LAK on r2SCAN geometries run on non-crystalline In–Ga–Zn oxide with [In]:[Ga]:[Zn] = 5:1:6, O atom (bonded to 3 In; 2.72 Å from the defect) at an O vacancy holding one H (charge +1; as H on metal; the missing O was bonded to 2 In and 2 Zn; nearest metals Zn at 2.2 Å, In at 2.2 Å, Zn at 2.6 Å, Zn at 2.6 Å and In at 2.7 Å) (remark: such values missed their lab check; a learned potential made the glass) finished: quadrupole coupling C_Q of ¹⁷O = 3.03 MHz
r2SCAN with semicore states run on non-crystalline InGaZnO₄, O atom (bonded to 1 In and 3 Zn at 1.96 to 2.09 Å), melt-quench model no. 5, without defects (remark: such values missed their lab check; a learned potential made the glass) finished: quadrupole coupling C_Q of ¹⁷O = -2.41 MHz
r²SCAN run on amorphous In-Ga-O with In:Ga = 3:1, O atom (bonded to 3 In at 2.04 to 2.21 Å), melt-quench model no. 1, without defects (remark: such values missed their lab check; a learned potential made the glass) finished: quadrupole coupling C_Q of ¹⁷O = -1.81 MHz, field-gradient asymmetry η = 0.86
LAK on r2SCAN geometries run on non-crystalline In–Ga–Zn oxide with [In]:[Ga]:[Zn] = 3:1:2, O atom (bonded to 2 In and 2 Zn; 3.15 Å from the defect) at interstitial H (charge +1; as a hydroxyl; nearest metals Zn at 2.4 Å, In at 2.7 Å, In at 2.7 Å, In at 2.7 Å and Ga at 3.4 Å) (remark: such values missed their lab check; a learned potential made the glass) finished: quadrupole coupling C_Q of ¹⁷O = -1.42 MHz